Simulation summary

SrAm3V4O16 (P-4m2) | r2SCAN | average volume per atom: 14 Å³/atom
KNa2Ag3P2 (R-3m) | r2SCAN shifted to the HSE06 gap | real part of the refractive index at 589 nm with the electric field perpendicular to c: 3.83 | RI at 589 nm (along c): 3.28